Simulation summary

Fe4 Ir15 Pd1 (P4/mmm, tetragonal) by r2SCAN meta-GGA → 3d-projected electron count per Fe site in the occupied bands 6.5, occupied Fe 3d band centre relative to E<sub>F</sub> -3.53 eV, 5d-projected electron count per Ir site in the occupied bands 7.9, occupied Ir 5d band centre relative to E<sub>F</sub> -3.50 eV, 4d-projected electron count per Pd site in the occupied bands 9.1, occupied Pd 4d band centre relative to E<sub>F</sub> -4.03 eV
Ag1 Ge1 O3 (Pmma, orthorhombic) by HSE06 hybrid DFT → computed band-gap energy 2.16 eV